Computed values

compound & functional & remark & Δ$_r$E for separately adsorbed species [eV] \\
\hline
CCH$_2$CH$_2$C* + O* -> CCH$_2$CHC* + OH* on Ir (111) & r2SCAN+rVV10//rev-vdW-DF2 & not checked against measurements & 0.45 \\
Langmuir–Hinshelwood step Al(CH$_3$)$_2$* + MoO$_2$Br$_2$* → Al(CH$_3$)$_2$Br* + MoO$_2$Br* on Mo(111) & rev-vdW-DF2 & this method puts whole depositions too far uphill & -0.33 \\
the reaction NH* + O* → OH* + N* on Ru(10-11) & rev-vdW-DF2 & not checked against measurements & 0.56 \\